DFT results

RbHg2InTe4 (I222) by hybrid DFT (HSE06) => computed smallest valence-to-conduction band gap at the same k-point 2.120 eV